[HSE06 ΔSCF on r²SCAN geometries] amorphous In-Zn oxide (In:Zn = 5:1), O atom (neighbours Zn at 1.97 Å (which has 4 O), In at 2.07 Å (6 O), In at 2.14 Å (5 O); 2.97 Å from the defect) at interstitial H (charge -1; as H on metal; nearest metals In at 1.8 Å, In at 1.9 Å, In at 3.0 Å, In at 3.5 Å and Zn at 3.6 Å) (remark: not checked against measurements; a learned potential made the glass; usually not the lowest form at this charge; without the cell's charged background, about 0.2 eV higher per unit of positive charge): O 1s BE shift vs. mean O BE of the defect-free film = -0.14 eV
[r²SCAN ΔSCF] amorphous In-Ga-Zn oxide (In:Ga:Zn = 2:3:1), O atom (neighbours Ga at 1.82 Å (which has 4 O), Ga at 1.91 Å (5 O), In at 2.17 Å (6 O)), defect-free, quenched sample 6 (remark: not checked against measurements; a learned potential made the glass): O 1s BE shift vs. mean O BE of the defect-free film = -0.43 eV
[PBEsol ΔSCF on r²SCAN+rVV10 geometries] aminated monoclinic HfO2(001) (bridging NH2: 3.8 nm⁻², bridging OH: 3.8 nm⁻²), O atom (in C5HF6O2; bonded to C, and to Hf of the surface) of reacted hexafluoroacetylacetone (enol) (split into C5HF6O2 (on Hf) and H (on O)), areal coverage of 0.95 per square nanometer (remark: not checked against measurements; the surface is metastable, as it has a lower form; other products may be lower): O 1s binding energy shift with respect to O bonded to C in Hhfac vapor = -2.54 eV
[HSE06 ΔSCF on r²SCAN geometries] amorphous indium gallium oxide with an atomic In:Ga ratio of 2:1, O atom (neighbours Ga at 1.89 Å (which has 6 O), In at 2.23 Å (6 O), In at 2.26 Å (6 O), In at 2.28 Å (4 O); 3.51 Å from the defect) at an O vacancy (charge 0; the missing O was bonded to 2 In and 2 Ga; nearest metals In at 1.7 Å, Ga at 1.7 Å, In at 2.1 Å, Ga at 2.9 Å and Ga at 3.6 Å) (remark: not checked against measurements; a learned potential made the glass; includes a lasting rearrangement of the glass): O 1s BE shift vs. mean O BE of the defect-free film = -0.49 eV
[HSE06 ΔSCF] amorphous Al2O3 on amorphous In3GaZn2O8, O atom (bonded to 1 H at 0.99 Å, 1 Al at 1.75 Å and 1 In at 2.17 Å; bonded to the added H; 0.7 Å into the amorphous In3GaZn2O8 from the interface) at an O vacancy with added H (charge +3; 1.2 Å into the amorphous In3GaZn2O8 from the interface) in a stack (remark: atoms' shifts narrowly missed their lab check; one small model of the interface; includes a wider rearrangement of the stack; atoms move off their sites; the passivant doesn't stay bonded at the defect): ΔEB(O 1s) referenced to the average line position inside the a-In3GaZn2O8 layer without the defect = 3.52 eV
[PBEsol ΔSCF on HSE06 geometries] SiO2/Si0.75Ge0.25(001) system with the in-plane lattice parameter fixed to that of Si, O atom (bonded to 2 Si at 1.59 to 1.70 Å with an angle of 161°; 2.4 Å from the defect's centre; 0.4 Å into the Si0.75Ge0.25 from the interface) at a Ge vacancy (charge 0; 2.1 Å into the Si0.75Ge0.25 from the interface) in a stack (remark: atoms' shifts narrowly missed their lab check; one small model of the interface; the alloy is an ordered stand-in; includes this model's interface dipole): ΔEB(O 1s) referenced to the average line position inside the a-SiO2 layer without the defect = -1.71 eV, initial-state component of the O 1s binding-energy shift, referenced to the average peak position inside the pristine a-SiO2 = -0.57 eV, O 1s CLS, screening part (ref. mean line inside defect-free a-SiO2) = -1.14 eV
[HSE06 ΔSCF] Si4O5N2/Si(001) stack, O atom (bonded to 2 Si at 1.65 to 1.67 Å with an angle of 170°; 1.4 Å from the defect's centre; 2.5 Å into the amorphous Si4O5N2 from the interface) at an O vacancy with added F (charge 0; spin moment 1 μB; 2.1 Å into the amorphous Si4O5N2 from the interface) in a stack (remark: atoms' shifts narrowly missed their lab check; one small model of the interface; the mean of any spin-split line): ΔEB(O 1s) relative to the same atom in the defect-free system = 0.17 eV
[PBEsol ΔSCF on HSE06 geometries] HfO2 on Si(001), O atom (bonded to 1 P at 1.66 Å and 1 Si at 1.68 Å with an angle of 148°; bonded to the added P; at the interface) at a Si dangling bond (backed by two Si and one O) with P in place of the Si (charge 0; 0.4 Å into the Si from the interface) in a stack (remark: atoms' shifts narrowly missed their lab check; one small model of the interface): ΔEB(O 1s) relative to the same atom in the defect-free system = 0.13 eV, contribution of initial-state effects to the oxygen 1s XPS shift compared with the same atom without the defect = 0.35 eV, O 1s ΔBE, final-state part (with defect minus without, same atom) = -0.22 eV
[r²SCAN ΔSCF] amorphous In-Ga-Zn oxide (In:Ga:Zn = 1:2:1), O atom (neighbours Ga at 1.81 Å (which has 4 O), Ga at 1.86 Å (4 O), In at 2.25 Å (4 O); 2.67 Å from the defect) at an O vacancy holding one H (charge -1; as H on metal; the missing O was bonded to 1 In, 1 Ga and 1 Zn; nearest metals Zn at 1.7 Å, Ga at 1.9 Å, In at 2.6 Å, Ga at 3.0 Å and Ga at 3.4 Å) (remark: not checked against measurements; a learned potential made the glass; it may ionize in a larger cell; metals trap two of the electrons, and in HSE06 such forms are almost never as stable as charge +1; without the cell's charged background, about 0.2 eV higher per unit of positive charge): O 1s BE shift vs. mean O BE of the defect-free film = -0.14 eV
[PBEsol ΔSCF on HSE06 geometries] amorphous ZrO2 on amorphous Al2O3, O atom (bonded to 4 Zr at 2.06 to 2.38 Å; 3.3 Å from the defect's centre; 2.6 Å into the amorphous ZrO2 from the interface) at interstitial H (charge +1; 2.4 Å into the amorphous ZrO2 from the interface) in a stack (remark: atoms' shifts narrowly missed their lab check; one small model of the interface): ΔEB(O 1s) relative to the same atom in the defect-free system = 0.31 eV, contribution of initial-state effects to the oxygen 1s XPS shift compared with the same atom without the defect = 0.29 eV, O 1s ΔBE, final-state part (with defect minus without, same atom) = 0.02 eV
[r²SCAN ΔSCF on r²SCAN+rVV10 geometries] bare Ir(111), O atom (in CO; bonded to C) of reacted Co(CO)3(NO) (split into C2CoNO3 (on Ir) and CO (on Ir)), coverage 0.98 per nm² (remark: not checked against measurements; other products may be lower): O 1s binding energy shift relative to O bonded to C in gas-phase Co(CO)3(NO) (work function of the adsorbate-free surface added) = -2.43 eV, O 1s BE shift, initial-state part (adsorbate-free surface WF added, reference: O bonded to C in gas-phase Co(CO)3(NO)) = 0.05 eV, O 1s BE shift due to final-state effects, referenced to O bound to C in Co(CO)3(NO) vapor (WF of the adsorbate-free surface added to the BE) = -2.48 eV
[r²SCAN ΔSCF on r²SCAN+rVV10 geometries] fluorinated wurtzite ZnO(10-10) with 11.9 F per nm², O atom (bonded to H and C; donating an H bond to O) of intact adsorbed hexafluoroacetylacetone (enol), areal coverage of 0.75 per square nanometer (remark: not checked against measurements; the surface is metastable, as it has a lower form; at best metastable, as a reacted form is lower; a bond of the surface opens; less sure, as electrons probably drifted into a level that the hole pulls down): core-level O 1s binding-energy shift relative to O bonded to H and C in gaseous Hhfac = 0.45 eV, final-state (screening) part of the O 1s shift (relative to O bonded to H and C in gaseous Hhfac) = -1.06 eV
[HSE06 ΔSCF on r²SCAN geometries] A-lanthanum oxide, La-site Hf, charge +1, on the O site with 4 La at 2.37 to 2.45 Å, atom: O with 1 Hf at 2.17 Å and 4 La at 2.61 to 2.87 Å, 2.2 Å from the defect (remark: such values missed their lab check): O 1s core-level shift relative to the same site in the perfect crystal = 0.53 eV, O 1s binding energy minus its site-averaged value in the defect-free lattice = 0.27 eV
[LAK ΔSCF on r²SCAN geometries] In-Ga-Zn oxide (amorphous, 1:1:4 metal atomic ratio), O atom (neighbours Ga at 1.86 Å (which has 3 O), Zn at 1.94 Å (4 O), In at 2.05 Å (6 O); 3.19 Å from the defect) at an O vacancy holding one H (charge -1; as H on metal; the missing O was bonded to 1 Ga and 2 Zn; nearest metals Zn at 1.4 Å, Ga at 1.8 Å, Zn at 2.0 Å, Zn at 3.4 Å and In at 3.6 Å) (remark: not checked against measurements; a learned potential made the glass; it may ionize in a larger cell; metals trap two of the electrons, and in HSE06 such forms are almost never as stable as charge +1; without the cell's charged background, about 0.2 eV higher per unit of positive charge): O 1s BE shift vs. mean O BE of the defect-free film = -0.84 eV
[r²SCAN ΔSCF] amorphous indium zinc oxide with an atomic In:Zn ratio of 1:1, O atom (neighbours Zn at 2.05 Å (which has 4 O), In at 2.11 Å (4 O), Zn at 2.14 Å (5 O), Zn at 2.14 Å (5 O); 2.36 Å from the defect) at an O vacancy with one H 4.6 Å away (charge -1; as H on metal; the missing O was bonded to 3 In and 1 Zn; the metals nearest to the vacant site are In at 1.7 Å, In at 2.3 Å, In at 2.5 Å, In at 2.5 Å and Zn at 3.5 Å) (remark: not checked against measurements; a learned potential made the glass; it may ionize in a larger cell; metals trap two of the electrons, and in HSE06 such forms are almost never as stable as charge +1; without the cell's charged background, about 0.2 eV higher per unit of positive charge): O 1s BE shift vs. mean O BE of the defect-free film = -1.43 eV
[HSE06 ΔSCF] Al2O3 on SiO2 (both amorphous), O atom (bonded to 3 Si at 1.70 to 1.83 Å; 4.1 Å from the defect's centre; 2.0 Å into the amorphous SiO2 from the interface) at an O vacancy (charge +2; 3.1 Å into the amorphous SiO2 from the interface) in a stack (remark: atoms' shifts narrowly missed their lab check; one small model of the interface; atoms move off their sites; includes this model's interface dipole): ΔEB(O 1s) referenced to the average line position inside the a-Al2O3 layer without the defect = 3.46 eV